Computed values

At the r²SCAN+rVV10 level, α-Al2O3(0001) following HF adsorption on the bare surface to θ = 7.3 nm⁻² (1.37 nm² cell) (remark: a rebuilt layer, which a real surface needn't reach) shows a mean Bader charge of added F bonded to 2 Al of -0.90 e and a mean F-Al bond length for added F bonded to 2 Al of 1.843 Å. According to r²SCAN+rVV10, the band of the wag of SiH2 bonded to C and Si (mixed with the rock of CH3 bonded to Si; Si-C stretch of CH3 bonded to Si; one mode per cell) at the reacting site after the step SiH3CH3(g) → SiH2CH3* + H* (at the two atoms of one dimer (bare Si and bare Si)) on adsorbate-free Si(001)-(2x1) (2.4 nm² cell) (remark: the product may have lower forms) has an ω_harm of 668 cm⁻¹ and a harmonic wavenumber after deuteration (H → D) of 496 cm⁻¹. At the rev-vdW-DF2 level, inward diffusion of N at the Al-terminated Al3Ti(110) surface (1.4 N atoms/nm², from its most stable site on the surface to that up to 2.15 Å deep) (remark: not checked against measurements) shows a ZPE-uncorrected overall barrier of 0.93 eV, a zero-point energy correction to the barrier of -0.03 eV and an attempt frequency at 300 °C of 8.7e+12 s⁻¹. According to r²SCAN+rVV10//rev-vdW-DF2, SiHI* → SiI* + H* on Si/Ti-terminated Ti5Si3(0001) (remark: the same calculation in rev-vdW-DF2 missed its lab check; run without spin, with rev-vdW-DF2's change with spin added; the program warned about an electronic state) has a transition-state energy relative to the adsorbed reactant of 0.98 eV. At the RPBE//rev-vdW-DF2 level, the reaction HCOOH* → CHOH* + O* on Ru(0001) precovered with 1.3 dmbd per nm² (1.59 nm² cell, dmbd: 2,3-dimethylbutadiene) (remark: an adsorbed state may be short-lived) shows an E_a,rev (from separately adsorbed products) of 1.10 eV. According to HISS + transition-state theory with a kT/h prefactor, an N vacancy near the interface of Al0.25Ga0.75N strained in-plane to the GaN(0001) lattice (1.6 Å into the GaN from interface 1, the Ga face, (0001), of GaN against Al0.25Ga0.75N, total charge +2, reaction: H in the N vacancy → the vacancy + H on a nearby anion) (remark: one path at one site in one model; an end point may not be fully relaxed; not checked against measurements) has a log10 of the forward rate constant (s⁻¹) from the ZPE-corrected barrier at 125 °C of -20.3, a log10 of the forward rate constant (s⁻¹) from the ZPE-corrected barrier at 400 °C of -6.5, a log10 k_r (s⁻¹, ZPE-corrected, T = 125 °C) of 1.2 and a log10 k_r (s⁻¹, ZPE-corrected, T = 400 °C) of 6.2. According to LAK on r²SCAN geometries, an O atom (bonded to 1 In and 3 Zn; 3.53 Å from the defect) (the higher in coupling of 2 such) at an O vacancy holding one H (charge +1; as H on metal; the missing O was bonded to 4 Zn; nearest metals Zn at 1.9 Å, Zn at 1.9 Å, Zn at 2.4 Å, Zn at 3.1 Å and Zn at 3.2 Å) in amorphous In-Zn oxide (In:Zn = 1:2) (remark: such values missed their lab check; a learned potential made the glass) has a nuclear quadrupole coupling constant C_Q of ¹⁷O of 2.72 MHz. At the PBEsol on r²SCAN+rVV10 geometries level, a short-circuited TaN(111)/Hf0.5Zr0.5O2(001)/TaN(111) capacitor with a polar Pca2_1 film and Ta-terminated electrodes (8 cation planes thick, ordered alloy, rock-salt TaN strained to fit the film, abrupt single-domain model, polarization counted from cubic fluorite, with 1/2 O added for each outermost cation at its top interface) (remark: not checked against measurements; an electrode reconstructed; such voltages were far off in lab checks, mostly with the wrong sign) shows a built-in voltage V_bi (top minus bottom electron barrier, D = 0) of -0.39 V. At the r2SCAN level, polar orthorhombic (Pca21) Hf0.5Zr0.5O2 with Y on 12.5% of the cation sites and compensating vacancies on 3.12% of the O sites (clamped to the polar phase's (001) plane at -2% biaxial strain, in its own lowest orientation, one quasi-random Hf14Zr14Y4O62 cell) (remark: not checked against measurements) shows a calculated band gap (counting any defect levels) of 4.2 eV. According to PBEsol on HSE06 geometries, Ti on Ga's site in zinc-blende GaP (F-43m) (charge 0, spin 1/2, about D2 symmetry, nucleus: Ti with 4 P at 2.42 to 2.43 Å, part of the defect and with the most spin) (remark: another electronic state than HSE06's) has a N↑ − N↓ in the atom's Voronoi cell of 0.815 electrons. According to a mean-field microkinetic model on rev-vdW-DF2 (worse than guessing on published processes), thermal ALD of MoSi2 on Mo/Si-terminated tetragonal MoSi2(110) from Mo((CH3)3CN)2(N(CH3)2)2, then SiH3N(CH3)2 (doses: 10 Pa for 2 s then 100 Pa for 10 s, with 5 s purges) (remark: this model missed its lab check; growth from the precursor alone may be false; the model has no sink for the precursor's carbon, so any that stays limits growth; saturation is unsure, as dense layers rebuild the surface; no growth of MoSi2, with solid C favoured; that may be false, as this functional puts deposition too far uphill) has a net growth per cycle (GPC) of Mo at 300 °C of 0.00 atoms/nm², a net growth per cycle (GPC) of Si at 300 °C of 0.00 atoms/nm², a net growth per cycle (GPC) of Mo at 400 °C of 0.00 atoms/nm² and a net growth per cycle (GPC) of Si at 400 °C of 0.00 atoms/nm². At the HSE06 level, a Fe substitutional on Ti (FeTi) in anatase (titanium dioxide) (net spin 5 μB at charge -1 and 4 μB at charge -2) (remark: from an extrapolated curve; such values missed their lab check) shows an E(q = -2, R_eq of q = -1) − E(q = -2, R_eq of q = -2) of 0.58 eV and a HR factor, q = -2, starting at the q = -1 geometry of 8.0.